| formula | symmetry | case | method | remark | result |
|---|---|---|---|---|---|
| CeAg2In | P42/mmc | - | PET-OMat-S (machine-learned potential) | - | ΔHf -0.08 eV per atom |
| NbVO4 | Pmn21 | - | r2SCAN | - | density of states within about 0.4 eV of the Fermi energy 0.356 states/eV per atom; spin polarization near the Fermi level 75.21 %; shear modulus (VRH average) 52.93 GPa; E_Hill 134.6 GPa; largest local magnetic moment (spin contribution) 1.600 μ_B; VRH Poisson's ratio 0.272 |
| Heusler Co2MnGa | Fm-3m | +3.6% biaxial strain in the (001) plane | PET-OMat-S (machine-learned potential) | - | mean atomic volume 11.9 A^3/atom |
| LaCdIn2Al4 | P4/mmm | +3% uniaxial strain along [110], other dimensions held | HSE06 | - | theoretical energy gap 0.00 eV |
| Cd5ZnS2Te4 | Cm | -1.5% biaxial strain in the (001) plane | PET-OMat-S (machine-learned potential) | - | mean atomic volume 30.9 A^3/atom |
| Zr2CrHf2Mn | Cmcm | - | PET-OMat-S (machine-learned potential) | without LO-TO splitting | highest Γ-point phonon frequency 257 cm⁻¹ |
| Cd2Hg2STe3 | P3m1 | - | PBE0-1/3+SOC | - | theoretical minimum direct band gap 1.056 eV |
| TaSn4S7Se3 | P3m1 | - | rev-vdW-DF2 | - | mean atomic volume 23.1 A^3/atom |
| AgCu7 | Fm-3m | - | PBEsol | - | VRH Poisson's ratio 0.332; longitudinal wave velocity of the polycrystalline aggregate 4.985 km/s; transverse acoustic velocity vT in polycrystalline form 2.501 km/s; Debye characteristic temperature from elastic data 363.8 K |
| Zn3CdGa2N2O4 | P1 | +0.75% uniaxial strain along [100] | PET-MAD-S 1.6 (machine-learned potential) | - | mean atomic volume 12.3 A^3/atom |
| TaNi3 | Pm-3m | - | PBEsol | - | ΔHf -0.21 eV per atom |
| ZrNiSi3 | Cmmm | at 12 GPa | optB86b-vdW | - | density of states within about 0.2 eV of the Fermi energy 0.204 states/eV per atom |
| ZrHfCu | P4/nmm | - | SevenNet-l3i5 (machine-learned potential) | - | ΔHf -0.15 eV per atom |
| TiNiCl6 | P-31m | - | rev-vdW-DF2 | - | average electron effective mass 2.94 m_0 |
| SOCl2 | P21/m | - | r2SCAN+D4 | doubtful | average electron effective mass 2.46 m_0 |
| C6H8Te4 | P1 | at 4 GPa | rVV10 | - | hole conductivity effective mass (directional harmonic mean) 0.771 m_0 |
| Heusler MnCo2Sb | - | - | optB86b-vdW+SOC | - | magnetic moment 1.47 μB/atom |
| Pb5Ge4Si7 | Pm | +5.4% shear strain between [010] and [001] | HSE06 | - | theoretical energy gap 0.00 eV |
| C7H7ClN2O | P-1 | - | r2SCAN+D3(BJ) | - | ΔHf -0.27 eV per atom |
| CeCdPO | R-3m | - | MACE-MPA-0 (machine-learned potential) | - | bulk modulus 82 GPa |
| Hf2GeSiO8 | P-4m2 | +0.5% biaxial strain in the (001) plane | PBEsol | - | mean atomic volume 11.8 A^3/atom |
| Nb3Ru3Ga2 | R3m | - | PET-MAD-S 1.6 (machine-learned potential) | - | shear modulus (VRH average) 72.95 GPa; E_Hill 195.2 GPa; C11 309.6 GPa; C12 154.8 GPa; C13 148.6 GPa; C33 284.9 GPa |
| BaFePtP2 | F222 | -1.5% uniaxial strain along [110] | HSE06 | - | theoretical energy gap 0.00 eV |
| La3Pd4Ag4 | Immm | - | HSE06 | - | theoretical energy gap 0.00 eV |
| FeCo2Ni | P2/m | - | r2SCAN | - | density of states within about 0.2 eV of the Fermi energy 0.713 states/eV per atom; average Fermi velocity 3.529 10⁵ m/s; spin polarization near the Fermi level -62.97 %; largest local magnetic moment (spin contribution) 2.843 μ_B |
| Cs2Li2RhO4 | Immm | - | PBEsol | - | mean atomic volume 15.6 A^3/atom |
| CdSnSeTe | - | freestanding sheet | MS2 | - | theoretical minimum direct band gap 0.364 eV |
| Li2InAlSSe3 | P1 | - | r2SCAN | - | mean atomic volume 23.7 A^3/atom |
| Ni3CuAl6 | P3m1 | - | PBEsol | - | mean atomic volume 13.7 A^3/atom |
| NpCl3 | P6_3/m | - | PBEsol | - | magnetic moment 1.00 μB/atom |
| Ti4Si2SnPb | P2/m | - | r2SCAN | - | average distance from the Si site to its 6 nearest neighbors 2.480 Å |
| In4SiS4 | Cc | -1% uniaxial strain along [010] | SevenNet-l3i5 (machine-learned potential) | - | mean atomic volume 26.9 A^3/atom |